ZnTe, Al_i by HSE06 (remark: the guest may have taken a host atom's site; this charge state isn't settled) → nearest-neighbour Al–Te distance, charge state +2 2.63 Å, nearest-neighbour Al–Zn distance, charge state +1 2.49 Å
α-MoTe2, Al_Mo by DD-RSH-CAM (remark: this charge state isn't settled) → nearest-neighbour Al–Te distance, charge state +1 2.65 Å, aluminum displacement from the lattice site in the +1 charge state 0.95 Å, nearest-neighbour Al–Te distance, charge state 0 2.68 Å, aluminum displacement from the lattice site in the 0 charge state 0.36 Å, nearest-neighbour Al–Te distance, charge state -1 2.74 Å, aluminum displacement from the lattice site in the -1 charge state 0.07 Å
trigonal Te, Al_i by HSE06 → nearest-neighbour Al–Te distance, charge state +3 2.60 Å, nearest-neighbour Al–Te distance, charge state +1 2.59 Å, nearest-neighbour Al–Te distance, charge state 0 2.58 Å